DFT results

BaGeTeO6 (space group P-6c2, No. 188), Ge(Te) center | r2SCAN with HSE06 band edges | E(-/2-) - E_VBM: 2.88 eV | E_CBM - E(-/2-): 2.07 eV
HfZrO4 (HZO) (space group Pc, No. 7), (Ta(Hf) + V(Zr)) complex, ordered alloy phase | HSE06 (remark: Ta_Hf–v_Zr(+1) can rearrange into a lower defect; the host may rearrange around Ta_Hf–v_Zr(+1); the host may rearrange around Ta_Hf–v_Zr(0); Ta_Hf–v_Zr can rearrange into a lower defect) | E(+/0) - E_VBM: 1.33 eV | E_CBM - E(+/0): 4.26 eV
CoV2S4 (space group C2/m), (20-1) surface, ending in S over VS | r2SCAN | surface formation energy: 0.50 J m⁻²
NiAs-type barium oxide (space group P6_3/mmc, No. 194), neutral V(O) center, in the oxygen-rich limit | r2SCAN | unrelaxed defect formation energy: 6.34 eV | ΔM_net: 0.0 μ_B
Cs2NaErCl6 (space group Fm-3m), Ba on Cs's site, in the growth that favours it most | r2SCAN+rVV10 with HSE06 band edges (remark: further charges may be stable) | defect formation enthalpy with the Fermi energy at midgap: -0.91 eV
Sc3IrGa3Si2 (space group P-62m, No. 189), (0001) facet, outermost layer Ga3Si2, subsurface Sc3Ir | r2SCAN | electron work function: 5.02 eV
Ba2SiSe4 (space group P21/m), (001) surface, ending in Ba over Se, from the bulk band edges | r2SCAN+rVV10 | valence band maximum below the vacuum level: 4.39 eV
Mn2FeGe3 (space group Cmmm), (010) surface, ending in half a plane of FeGe over Ge | r2SCAN | electron work function: 4.56 eV